* NaC2O2 [#14]: r2SCAN (on a learned potential's structures, which DFT didn't relax again where its forces were small, with any size correction from that potential's own relaxations) migration barrier for Na by vacancies 0.37 eV